First-principles data

- ZrWN2 [P-3m1]: MACE-MPA-0 (machine-learned potential) K0 287 GPa
- TaCr2 [Fd-3m]: DFT-PBE electronic DOS in a window of about ±0.2 eV centered on the Fermi energy 0.972 states/eV per atom
- Ge2SiN4 [P2_1/m], +2.4% biaxial strain in the (001) plane: GLLB-SC electron band mass 0.33 m_0
- ordered Sn0.75Ge0.25O [C2/m], at 1.5 GPa: GLLB-SC electron band mass 0.38 m_0
- molybdenum phosphide (MoP) [P-6m2], -3% biaxial strain in the (10-10) plane: DFT-PBE lowest optical phonon frequency at Γ (imaginary shown as negative) 416.6 cm^-1
- Pt6GaPb [P4/mmm], +1.5% biaxial strain in the (100) plane, other dimensions held: DFT-r2SCAN computed band gap 0.0 eV
- Ge2STe [Pm], -0.8% biaxial strain in the (001) plane: DFT-HSE06 (remark: doubtful: the step to a band edge, which was taken from another method's bands, may not hold here) computed direct band gap 0.285 eV
- AuGaAl [F-43m]: DFT-r2SCAN lowest optical phonon frequency at Γ (imaginary shown as negative) 162.2 cm^-1
- cubic calcium titanate: DFT-PBEsol modulus of rigidity (Hill average) 111.1 GPa, aggregate Young's modulus Y (VRH) 278.8 GPa, stiffness matrix element C11 367.1 GPa, stiffness matrix element C12 100.8 GPa, stiffness matrix element C44 98.39 GPa [measured: CaTiO3 (perovskite, Pnma): shear modulus = 104 GPa (isotropic aggregate value)]
- CuAu-ordered GaAs0.5Sb0.5: PBE0 computed direct band gap 1.121 eV [measured: GaAs0.5Sb0.5 (alloy, F-43m): band gap = 0.81 eV]
- ordered Mg0.5Zn1.5BeSe3 [P31m]: DFT-PBE (remark: doubtful: it includes the strain energy of another functional's geometry) E_f -0.8 eV/atom
- HfPtSi [F-43m]: DFT-PBEsol lowest optical phonon frequency at Γ (imaginary shown as negative) 184.6 cm^-1, average high-frequency dielectric constant 15.28, directionally averaged long-wavelength refractive index 3.909, ne − no 0.000